Simulation summary

PBEsol gives pseudowollastonite-type SrSiO3 (+3.6% biaxial strain in the (001) plane, other dimensions held) a static dielectric constant of 9.7. As measured, unstrained SrSiO3 (C2/c) has a static permittivity of 7 (approximate value).

LDA gives Cr3Si-type V3Pt (+1.6% biaxial strain in the (001) plane) a density of states within about 0.2 eV of the Fermi level of 1.418 states/eV per atom, an energy relative to the unstrained cell of 9.799 meV/atom and a mean in-plane stress, positive in tension of 7.334 GPa.

HSE06 gives F1 H4 K5 [C2/m] a formation energy of -0.73 eV per atom.

HSE06 predicts that YFe2Ga2C [P4/mmm] has a density of states within about 0.2 eV of the Fermi level of 0.267 states/eV per atom.

HSE06 gives C2 Sc3 [P-3m1] (remark: doubtful: it includes the strain energy of another functional's geometry) a formation energy of -0.61 eV per atom.

HSE06 gives O6 Se1 Te1 [R-3] (+1.2% uniaxial strain along [0001]) a calculated band gap of 2.47 eV.

r²SCAN predicts that Al1 Na1 Se2 [C2] (+2.4% uniaxial strain along [010]) has a static dielectric constant of 4.5.

PET-OMat-S (machine-learned potential) predicts that Au2 Ba1 Cu3 [P6/mmm] (remark: without LO-TO splitting) has a highest zone-center phonon of 198 cm⁻¹.

PBEsol gives Ag1 Cs2 F6 Na3 [C2] a formation energy of -2.37 eV per atom.

HSE06 gives Se1 Te2 Zr3 [R32] a calculated band gap of 0.00 eV.

r²SCAN predicts that ordered Cd0.75Hg0.25Se [Pm-3m] (remark: doubtful: the cell and its end members may not have kept one structure) has an energy of mixing from CdSe and HgSe in the Fm-3m structure of 4.530 meV/atom.

SCAN gives Al3 Mg1 [Pm-3m] (on the lattice of MgGa3) a density of states within about 0.2 eV of the Fermi level of 0.323 states/eV per atom.